We ran DD-RSH-CAM on Be on As's site in monoclinic As2Se3 (P21/c) (on the 4e site with 3 Se neighbours at a mean 2.42 Å) and found that its nearest-neighbour Be–Se distance, charge state +1 is 2.15 Å, its Be off-site displacement, q = +1 is 1.42 Å, its nearest-neighbour Be–Se distance, charge state -1 is 2.13 Å and its Be off-site displacement, q = -1 is 1.02 Å.